Calculated properties

When Pt4 Si4 Zr3 in #71 is calculated with GGA-PBEsol, the formation energy is -1.10 eV/atom.
When a (001)-oriented Ag2 F5 Zn1 surface in #63 (thickness t = 15.9 Å) is calculated with MS-B86bl, the density of states within about 0.2 eV of the Fermi level is 0.562 states/eV per atom.
When Ba1 In1 Sr1 Zn6 in #156 is calculated with SCAN+rVV10, the density of states within about 0.4 eV of the Fermi level is 0.451 states/eV per atom.
We ran r2SCAN meta-GGA on stannite Cu₂CdSiTe₄ in #121 and found that its calculated widest gap near the Fermi level is 0.736 eV and its calculated gap between filled and empty levels is 0.736 eV.
When SrCa2Ir in Cmcm is calculated with r2SCAN meta-GGA, the lattice constant a is 4.263 Å, the lattice constant b is 12.54 Å and the lattice constant c is 9.324 Å.
We ran r2SCAN meta-GGA on Ga2 O4 Sr1 in #227 and found that its bulk modulus is 153 GPa.
We ran DFT-LDA on neutral interstitial O (Oᵢ) in Au6 Ba2 Sr1 in #162 (27-atom supercell) (remark: doubtful: the average over energy may be far from the value at the Fermi level itself, and can even change the other way) and found that its density of states within about 0.4 eV of the Fermi level is 0.284 states/eV per atom.
When a free-standing 2D crystal of Cd1 F1 O2 Sb1 in #11 (1L nanosheet) is calculated with r2SCAN+D4, the formation energy is -1.55 eV/atom.
We ran HISS on a neutral native La interstitial (Laᵢ) in As1 Bi1 La4 Se2 in #10 (32-atom supercell) and found that its density of states within about 0.4 eV of the Fermi level is 0.358 states/eV per atom.
When Ba2 Fe1 Nb1 O6 in #225 is calculated with r2SCAN meta-GGA (remark: not the ground state; doubtful), the hole mass (harmonic mean over directions) is 0.699 m_e.
When Mo3 Se6 Te2 W1 in #44 is calculated with PBE0, the calculated widest gap near the Fermi level is 1.581 eV and the calculated gap between filled and empty levels is 1.581 eV.
When the (110) surface of MnCo5Ga4 in P4/mmm (8.0 Å film) is calculated with PBEsol+DMFT, the largest lasting moment of a d shell in the paramagnet is 3.691 μB and the largest instantaneous moment of a d shell is 3.825 μB.
When Bi2 F8 Fe1 in #12 is calculated with PBEsol+DMFT, the calculated band gap is 3.32 eV.
We ran r2SCAN meta-GGA on Br4 Cl4 Li1 Mn2 Na3 in #6 and found that its density is 3.035 g/cm³, its mean distance to the nearest neighbour is 2.651 Å, its lattice constant a is 8.065 Å, its lattice constant b is 3.873 Å, its lattice constant c is 11.35 Å and its β of the conventional cell is 92.90 °.
We ran HSE06 hybrid DFT on Co1 In2 Te4 in #5 (remark: doubtful) and found that its calculated band gap is 0.95 eV.
When a Hf atom occupying a vanadium lattice site (Hf_V) in Co3 V1 in #221 (dopant: Hf, 12.5%) is calculated with GGA-PBEsol, the density of states within about 0.4 eV of the Fermi level is 1.072 states/eV per atom.
When a Sc atom occupying an Al lattice site (Sc_Al) (site 1 of 2) in D022 TiAl₃ (substituted fraction x = 1/27) is calculated with DFT-LDA, the density of states within about 0.4 eV of the Fermi level is 0.521 states/eV per atom.
When Bi2 K1 Mg2 Rb1 in #99 is calculated with mBEEF, the volume is 35.2 Å³/atom.
We ran PET-OMAD-S (machine-learned potential) on Mo1 Nb1 Ti1 in #156 and found that its lowest optical phonon at the zone centre (negative if imaginary) is 167.8 cm⁻¹.
When the (110) surface of Ni3Fe in P4/mmm (3.5 Å film) is calculated with GGA-PBEsol, the density of states within about 0.2 eV of the Fermi level is 1.385 states/eV per atom, the spin polarisation near the Fermi level is -71.02 % and the largest spin moment on one atom is 2.973 μB.
We ran rev-vdW-DF2 on a neutral Pd vacancy (site 1 of 3) in PdNi2Se2 in C2/m (40-atom cell, from the pure elements) (remark: doubtful: it includes the strain energy of another functional's geometry) and found that its formation energy is 0.77 eV.
We ran HSE06+D3(BJ) on the neutral Te vacancy (V_Te) (site 3 of 9) in Bi2 Sb4 Te9 in #156 (45-atom supercell) and found that its calculated widest gap near the Fermi level is 0.745 eV and its calculated gap between filled and empty levels is 0.745 eV.
We ran rSCAN on Ge1 O4 Si1 in #14 and found that its calculated widest gap near the Fermi level is 3.853 eV and its calculated gap between filled and empty levels is 3.853 eV.
When the (100) surface of Na3GaI4 in I4/mmm (12.8 Å film) is calculated with HSE12, the ionization potential is 5.51 eV.